Calculated properties

PBEsol predicts that Pb2CdS2Se (space group I4/mmm) has an elastic tensor component C33 of 130.6 GPa, an elastic tensor component C44 of 12.13 GPa and a Poisson's ratio νH in the Hill approximation of 0.314.
PBEsol predicts that Ca1 Cu2 Mg2 (space group I4/mmm) has an elastic tensor component C33 of 85.33 GPa, an elastic tensor component C44 of 23.50 GPa, a Poisson's ratio νH in the Hill approximation of 0.316, a polycrystalline longitudinal elastic wave velocity vl of 4.748 km s⁻¹, a S-wave velocity of the polycrystalline material of 2.463 km s⁻¹ and a θD^el of 302.1 K.